Computed values

* tin triphosphide (Pmm2): WC (remark: doubtful) Fermi velocity averaged over the Fermi surface 5.997 10⁵ m/s
* Ba2SrMg (P4/mmm), in the unit cell of Ba2SrZn: PBEsol (remark: doubtful) Fermi velocity averaged over the Fermi surface 2.284 10⁵ m/s
* AgAuSn2 (P4/mmm): SCAN+rVV10 (remark: doubtful) Fermi velocity averaged over the Fermi surface 8.703 10⁵ m/s
* CaCu (R-3m): r2SCAN (remark: doubtful) Fermi velocity averaged over the Fermi surface 5.367 10⁵ m/s, unscreened plasma energy averaged over polarisation directions 4.926 eV, ab-plane unscreened plasma frequency 5.005 eV
* AuPdIn2 (Pm): N12 (remark: doubtful) Fermi velocity averaged over the Fermi surface 7.880 10⁵ m/s
* silver indium disulfide (P3m1), in the unit cell of AgInSe2: PBEsol Fermi velocity averaged over the Fermi surface 2.705 10⁵ m/s, unscreened plasma energy averaged over polarisation directions 1.858 eV, ab-plane unscreened plasma frequency 2.203 eV, intraband plasma frequency ωp (E ∥ c) 0.803 eV, bulk resistivity × MFP, directional mean 55.81 10⁻¹⁶ Ω m², in-plane ρ0 × λ (⊥ c) 39.27 10⁻¹⁶ Ω m²
* ScPdIn2 (P4/mmm): vdW-DF3-opt1 Fermi velocity averaged over the Fermi surface 3.985 10⁵ m/s
* Cu2In (R3m), in the unit cell of Ag2In: HSE06 (remark: doubtful) Fermi velocity averaged over the Fermi surface 11.74 10⁵ m/s